r2SCAN with HSE06 band edges gives S on P's site in zinc-blende BP [F-43m] (in the growth that favours it most, with chemical potentials relative to the elements of -0.69 eV for S and -0.7 eV for P) (remark: not checked against measurements) a defect formation energy ΔHD,q (q = +1, EF = EV) of 0.23 eV and a formation energy ΔEf with the Fermi level at the center of the bandgap of 1.21 eV. r2SCAN with HSE06 band edges predicts that interstitial P (P_i) in hexagonal gallium mononitride (optimal growth conditions for doping, P at -0.78 eV on a chemical-potential scale where the pure element is 0) (remark: a lower state may be missing; the guest may have taken a host atom's site; an unsure finite-size correction; not checked against measurements) has a defect formation energy ΔHD,q (q = +5, EF = EV) of 0.48 eV.